According to r2SCAN, the (001) surface of TbCo2In in Pmma (ending in In over Tb) has a perpendicular relaxation of the outermost indium atoms away from the slab's central plane of -0.06 angstrom.
According to r2SCAN, the (10-10) surface plane of FeSc6As2 in P-62m (top layer Sc, then As) has a perpendicular relaxation of the outermost scandium atoms away from the slab's central plane of -0.20 angstrom.
According to r2SCAN, the (101) surface plane of Ag2SrGe2 in I4/mmm (top layer a half layer of Sr, then Ag) has a perpendicular relaxation of the outermost strontium atoms away from the slab's central plane of -0.31 angstrom.
At the r2SCAN level, the (010) surface plane of tau7-Al3Fe2Si3 (top layer Al, then Fe4Al4Si6) shows a perpendicular relaxation of the outermost aluminum atoms away from the slab's central plane of -0.38 angstrom.
At the r2SCAN+rVV10 level, the (30-1) surface of Mg2Cd2TeSe3 in C2 (ending in Mg2Cd2TeSe3 over Mg2Cd2TeSe3) shows a perpendicular relaxation of the outermost cadmium atoms away from the slab's central plane of -0.53 angstrom, a perpendicular relaxation of the outermost selenium atoms away from the slab's central plane of 0.12 angstrom, a perpendicular relaxation of the outermost magnesium atoms away from the slab's central plane of -0.47 angstrom and a perpendicular relaxation of the outermost tellurium atoms away from the slab's central plane of 0.34 angstrom.
At the r2SCAN+rVV10 level, the (20-1) surface plane of Hg3Tl2S4 in C2/c (top layer Tl, then S, Hg, Tl, HgS2 and S) shows a perpendicular relaxation of the outermost thallium atoms away from the slab's central plane of -3.56 angstrom.
According to r2SCAN, the (010) surface plane of MgH2Se2O8 in P21/c (top layer a half layer of O, then Se, O, a half layer of O, O, H, Mg, H, O, 2 O, O, Se, Se, O, 2 O and O) has a perpendicular relaxation of the outermost oxygen atoms away from the slab's central plane of -0.09 angstrom.
At the r2SCAN+U level, the (20-1) surface of Rb2Mn3O4 in C2/c (ending in O over MnO) shows a perpendicular relaxation of the outermost oxygen atoms away from the slab's central plane of -0.46 angstrom.
At the r2SCAN+rVV10 level, the (010) surface of Zn2MnTe3 in Cc (ending in ZnMnTe2 over Zn2Te2) shows a perpendicular relaxation of the outermost tellurium atoms away from the slab's central plane of 0.22 angstrom, a perpendicular relaxation of the outermost manganese atoms away from the slab's central plane of -0.57 angstrom and a perpendicular relaxation of the outermost zinc atoms away from the slab's central plane of -0.56 angstrom.
According to r2SCAN+rVV10, the (100) surface plane of In2AgAsTe2 in I-4m2 (top layer In2AgAsTe2, then In2AgAsTe2) has a perpendicular relaxation of the outermost silver atoms away from the slab's central plane of -0.58 angstrom and a perpendicular relaxation of the outermost arsenic atoms away from the slab's central plane of 0.15 angstrom.
At the r2SCAN+rVV10 level, the (001) surface plane of Au2BaSe2 in I41/amd (top layer a half layer of Au, then Se) shows a perpendicular relaxation of the outermost gold atoms away from the slab's central plane of -2.11 angstrom.
At the r2SCAN level, the (01-12) surface plane of delafossite CuSmO2 (top layer O, then SmCu) shows a perpendicular relaxation of the outermost oxygen atoms away from the slab's central plane of -0.15 angstrom.
At the r2SCAN level, the (100) surface plane of RuYB2 in Pnma (top layer Ru, then 2 B) shows a perpendicular relaxation of the outermost ruthenium atoms away from the slab's central plane of -0.20 angstrom.
At the r2SCAN level, the (01-12) surface plane of Pt3B2 in R-3c (top layer Pt, then B) shows a perpendicular relaxation of the outermost platinum atoms away from the slab's central plane of -0.13 angstrom.
At the r2SCAN level, the (201) surface plane of neodymium oxyhydride (NdHO) in P4/nmm (top layer H3O3, then HO) shows a perpendicular relaxation of the outermost hydrogen atoms away from the slab's central plane of 0.10 angstrom and a perpendicular relaxation of the outermost oxygen atoms away from the slab's central plane of -0.16 angstrom.
According to r2SCAN, the (001) surface of Na3BeAlSi2O8 in P21212 (ending in BeO2 over 2 Na) has a perpendicular relaxation of the outermost beryllium atoms away from the slab's central plane of -0.67 angstrom and a perpendicular relaxation of the outermost oxygen atoms away from the slab's central plane of 0.12 angstrom.